Simulation summary

compound; case; functional; remark; result
5-layer stack of BN in Ab Bc Ca Bc Ab stacking; stacking listed bottom to top, anions in uppercase; HSE06 on r²SCAN+rVV10 geometries; not checked against measurements; "atom-averaged electrostatic potential of layer 2 minus that of layer 1 (counting from the bottom) 133.7 mV; atom-averaged electrostatic potential of layer 3 minus that of layer 2 (counting from the bottom) 114.8 mV; atom-averaged electrostatic potential of layer 4 minus that of layer 3 (counting from the bottom) -114.8 mV; atom-averaged electrostatic potential of layer 5 minus that of layer 4 (counting from the bottom) -133.7 mV"
a 5-layer stack of MoS2 in AbA CaC AbA BaB AcA stacking; sites lettered from the bottom, anions in capitals; rev-vdW-DF2; not checked against measurements; "atom-averaged electrostatic potential of layer 2 minus that of layer 1 (counting from the bottom) 70.1 mV; atom-averaged electrostatic potential of layer 3 minus that of layer 2 (counting from the bottom) -61.9 mV; atom-averaged electrostatic potential of layer 4 minus that of layer 3 (counting from the bottom) -1.4 mV; atom-averaged electrostatic potential of layer 5 minus that of layer 4 (counting from the bottom) -69.8 mV"
a 7-layer stack of WSe2 in AbA BcB CaC AbA BcB CaC AbA stacking; sites lettered from the bottom, anions in capitals; rev-vdW-DF2 with spin-orbit coupling; not checked against measurements; "atom-averaged electrostatic potential of layer 2 minus that of layer 1 (counting from the bottom) -42.7 mV; atom-averaged electrostatic potential of layer 3 minus that of layer 2 (counting from the bottom) -53.4 mV; atom-averaged electrostatic potential of layer 4 minus that of layer 3 (counting from the bottom) -53.6 mV; atom-averaged electrostatic potential of layer 5 minus that of layer 4 (counting from the bottom) -53.7 mV; atom-averaged electrostatic potential of layer 6 minus that of layer 5 (counting from the bottom) -53.7 mV; atom-averaged electrostatic potential of layer 7 minus that of layer 6 (counting from the bottom) -61.9 mV"
AbA/CaC/AcA/CbC/BcB-stacked 5-layer WS2; stacking listed bottom to top, anions in uppercase; HSE06 on r²SCAN+rVV10 geometries; not checked against measurements; "atom-averaged electrostatic potential of layer 2 minus that of layer 1 (counting from the bottom) 54.5 mV; atom-averaged electrostatic potential of layer 3 minus that of layer 2 (counting from the bottom) 0.2 mV; atom-averaged electrostatic potential of layer 4 minus that of layer 3 (counting from the bottom) -49.7 mV; atom-averaged electrostatic potential of layer 5 minus that of layer 4 (counting from the bottom) -6.8 mV"
a 6-layer stack of H-MoTe2 in AbA BcB CaC AbA BcB CaC stacking; sites lettered from the bottom, anions in capitals; rev-vdW-DF2 with spin-orbit coupling; not checked against measurements; "atom-averaged electrostatic potential of layer 2 minus that of layer 1 (counting from the bottom) -49.6 mV; atom-averaged electrostatic potential of layer 3 minus that of layer 2 (counting from the bottom) -59.5 mV; atom-averaged electrostatic potential of layer 4 minus that of layer 3 (counting from the bottom) -59.4 mV; atom-averaged electrostatic potential of layer 5 minus that of layer 4 (counting from the bottom) -59.5 mV; atom-averaged electrostatic potential of layer 6 minus that of layer 5 (counting from the bottom) -65.4 mV"
MoSe2 (4 layers, AbA/BaB/AcA/CaC polytype); stacking listed bottom to top, anions in uppercase; rev-vdW-DF2; not checked against measurements; "atom-averaged electrostatic potential of layer 2 minus that of layer 1 (counting from the bottom) 9.2 mV; atom-averaged electrostatic potential of layer 3 minus that of layer 2 (counting from the bottom) -52.3 mV; atom-averaged electrostatic potential of layer 4 minus that of layer 3 (counting from the bottom) -11.5 mV"